Simulation summary

compound, symmetry, system, theory, remark, result
GaPd3, P63/mmc, -, r2SCAN-L, -, E_form -0.42 eV/atom
LaPTe, Pnma, -, SevenNet-l3i5 (machine-learned potential), -, E_form -1.26 eV/atom
Y2ScN3, P-3m1, "(11-20) surface, 6.7 Å film", r2SCAN+SOC, -, calculated minimum direct band gap 1.463 eV
Ca2Ir2In, P4/mbm, "(100) surface, 13.7 Å film", DFT (LDA), doubtful: it includes the strain energy of another functional's geometry, surface energy γ 1.53 J/m^2